Tl2LaNaI6 in R3, #146 was studied in HISS, where its calculated maximum bandgap in the neighbourhood of the Fermi energy equals 4.369 eV and its calculated energy of the lowest unoccupied state relative to the highest occupied state equals 4.369 eV.
Within PET-MAD-S 1.6 (machine-learned potential), BaSr3Si8 in P-3m1 is found to have a C44 of 46.54 GPa, a Γ-point frequency of the computational cell's topmost phonon branch of 408.9 1/cm, a ΔH_mix relative to BaSi2 (P-3m1) and SrSi2 (P-3m1) of 3.310 meV atom⁻¹, a Hill-averaged Poisson ratio of 0.247, an isotropic aggregate VP of 5.138 km s⁻¹ and a vt (polycrystal) of 2.976 km s⁻¹.
Hf2ScSi2 in P4/mbm, #127 was studied in MACE-MPA-0 (machine-learned potential), where its minimum optical phonon frequency ω_min at the Γ point (imaginary modes negative) equals 83.02 1/cm.
Within hybrid DFT (HSE06), the (10-11) surface of Zr2N2Se in P63/mmc (12.2 Å film) is found to have a VBM depth below vacuum of 6.1 eV.
a (100)-oriented CuClI surface in P-1, #2 (thickness t = 8.1 Å) was studied in HISS (remark: doubtful: it includes the strain energy of another functional's geometry), where its surface formation energy equals 0.3 J/m^2.
Within HISS, tungsten replacing zinc (WZn) in ilmenite-type zinc metagermanate (1 out of 8) (remark: doubtful: the moment doesn't fit the electron count, so bands are partly filled on this k-mesh) is found to have a calculated maximum bandgap in the neighbourhood of the Fermi energy of 3.229 eV, a calculated energy of the lowest unoccupied state relative to the highest occupied state of 0.000 eV, a total magnetic moment per cell of 3 μB and a largest local spin magnetic moment μ_spin of 1.760 μB.
The (100) surface of Rb4GaI5 in I4 (11.2 Å film) was studied in hybrid DFT (HSE06), where its avg. NN distance rNN equals 3.410 Å, its geometric slab thickness excluding atomic radii equals 10.53 Å and its smallest interatomic separation equals 2.977 Å.
Within GAM, a neutral manganese-site vacancy (VMn) in MnBaCO3F2 in P6_3/m, #176 (supercell of 48 atoms) is found to have a total magnetic moment per cell of 23 μB and a largest local spin magnetic moment μ_spin of 4.462 μB.
The (010) surface of NiAsS in Pca21 (5.6 Å film) was studied in r2SCAN+rVV10, where its work function φ equals 4.9 eV.
a (100)-oriented FeNi3 surface in P4/nmm, #129 (thickness t = 7.3 Å) was studied in hybrid DFT (HSE06), where its N(E) within ~0.2 eV of EF equals 0.303 states/eV per atom, its spin polarisation near the Fermi level equals -12.27 % and its largest local spin magnetic moment μ_spin equals 3.205 μB.
Within DFT-LDA, a neutral gallium-site vacancy (VGa) in Ga4Rh2Mg in P4_2/mnm, #136 (supercell of 28 atoms) is found to have a N(E) within ~0.4 eV of EF of 0.392 states/eV per atom.
A neutral magnesium-on-cadmium antisite defect (MgCd) in SnCd2MgO4 in Amm2, #38 (32-site supercell, all Δμ = 0 relative to the elemental phases) was studied in DFT-LDA (remark: doubtful: it includes the strain energy of another functional's geometry), where its formation energy equals -2.8 eV.
a (110)-oriented In4AuTi5 surface in P4/mmm, #123 (thickness t = 8.3 Å) was studied in DFT (PBEsol), where its work function φ equals 4.1 eV.
Within DFT (r2SCAN), a neutral hafnium-on-rhodium antisite defect (HfRh) in RhZrHf2 in P4/mmm, #123 (supercell of 32 atoms) is found to have a N(E) within ~0.4 eV of EF of 1.004 states/eV per atom.
F substituting for O (next to 2 Bi and 1 In) in InBiO4 in P2/c (1 in 16) was studied in r2SCAN+rVV10, where its calculated maximum bandgap in the neighbourhood of the Fermi energy equals 1.619 eV and its calculated energy of the lowest unoccupied state relative to the highest occupied state equals 0.000 eV.
Within DFT (r2SCAN), neutral hydrogen in an interstitial position (H_i) in Cr7W in R-3m, #166 (supercell of 32 atoms) (remark: doubtful) is found to have a N(E) within ~0.4 eV of EF of 0.256 states/eV per atom, a total magnetic moment per cell of 0.029 μB and a largest local spin magnetic moment μ_spin of 2.024 μB.
a (10-10)-oriented Co2CdF6 surface in P-31m, #162 (thickness t = 13.4 Å) was studied in PBEsol+DMFT, where its long-time d-shell moment in the paramagnet (maximum over sites) equals 2.945 μB and its max. d-shell μ_inst equals 2.957 μB.
Within DFT (PBEsol), Mn substituting for Ni in FeNi2S4 in I41/amd (1 in 8) is found to have an a-axis lattice constant of 6.545 Å, a c of 9.256 Å, a mean distance between the dopant and its 6 nearest neighbours of 2.275 Å and a ΔV/V (per-atom volumes) of 0.588 %.
Antimony replacing gold (Sb_Au) in A15 AuV3 in Pm-3n, #223 (25% Sb-doped) was studied in r2SCAN+D3(BJ)-ATM, where its N(E) within ~0.4 eV of EF equals 1.130 states/eV per atom.
Within DFT (r2SCAN), lithium replacing beryllium (LiBe) in Be2SrK2F8 in R-3m, #166 (1 out of 8) is found to have an a-axis lattice constant of 5.391 Å, a c of 20.57 Å, a mean distance between the dopant and its 4 nearest neighbours of 1.769 Å and a ΔV/V (per-atom volumes) of 1.529 %.
A neutral phosphorus-on-aluminum antisite defect (PAl) (site 1 of 4) in Al7PSb6 in I-4m2, #119 (supercell of 28 atoms) was studied in DFT (PBEsol), where its mean radial displacement of the defect's first coordination shell (positive outward) equals 0.036 Å and its largest displacement of a host atom equals 0.037 Å.
Within r2SCAN+D3(BJ), Cs2ReFBr5 in I4mm (remark: not the ground state; doubtful) is found to have a hole conductivity effective mass (directional harmonic mean) of 2.792 m_e.
Bismuth replacing lead (BiPb) (6-fold site) in ordered PbS0.5Te0.5 in Pmc2_1, #26 (1 out of 16) was studied in DFT (r2SCAN), where its substitution energy E_sub equals 1.2 eV.
Within DFT (PBEsol), a (010)-oriented NiVGe surface in P2_1/m, #11 (thickness t = 6.1 Å) is found to have a N(E) within ~0.2 eV of EF of 0.955 states/eV per atom.
Within HISS+SOC, Cu2PdPt in Fm-3m, #225 is found to have a N(E) within ~0.2 eV of EF of 0.354 states/eV per atom and an avg. Fermi velocity vF of 3.585 10⁵ m/s.
a (110)-oriented Hg2Rb4O surface in C2/m, #12 (thickness t = 8.2 Å) was studied in DFT-LDA (remark: doubtful: it includes the strain energy of another functional's geometry), where its surface formation energy equals 0.2 J/m^2.
A neutral sodium-site vacancy (VNa) (site 1 of 2) in Na3MoCl6 (sodium hexachloromolybdate(III)) in P-31c, #163 (supercell of 40 atoms) was studied in DFT (PBEsol), where its total magnetic moment per cell equals 11 μB and its largest local spin magnetic moment μ_spin equals 2.151 μB.
Within r2SCAN+SOC, Be substituting for Ge (site 1 of 2) in Pt2Ge in P31m (1 in 9) (remark: doubtful: it includes the strain energy of another functional's geometry) is found to have a substitution energy E_sub of -0.4 eV.
The (100) surface of Ir3Co in I4/mmm (7.5 Å film) was studied in DFT (r2SCAN), where its work function φ equals 5.2 eV.
Rb2Po3 in Cc, #9 was studied in vdW-DF, where its calculated maximum bandgap in the neighbourhood of the Fermi energy equals 0.268 eV and its calculated energy of the lowest unoccupied state relative to the highest occupied state equals 0.268 eV.
A (101) slab of CuAlSe2 (copper aluminum diselenide) in P4_2/m, #84 (thickness t = 16.7 Å) was studied in DFT-LDA, where its VBM depth below vacuum equals 5.8 eV.
A neutral W vacancy (site 2 of 2) in W2VReS8 in Pmm2 (24-atom cell, from the pure elements) was studied in HSE06+D3(BJ) (remark: doubtful: it includes the strain energy of another functional's geometry), where its formation energy equals 7.6 eV.